{"compound": "low-density a-InGaZnO₄ model with ρ = 5.53 g·cm⁻³", "system": "O atom (neighbours In at 2.05 Å (which has 5 O), In at 2.05 Å (4 O), In at 2.19 Å (6 O); 3.08 Å from the defect) at an O vacancy holding one H (charge 0; as H on metal; the missing O was bonded to 2 In and 1 Zn; nearest metals In at 1.9 Å, In at 2.3 Å, Zn at 2.4 Å, In at 3.2 Å and Zn at 3.3 Å)", "method": "r2SCAN meta-GGA", "remark": "a learned potential made the glass; this form is never the stable one in HSE06", "net s spin on the atom (in its PAW sphere) [electrons]": 0.004, "net p spin on the atom (in its PAW sphere) [electrons]": 0.082}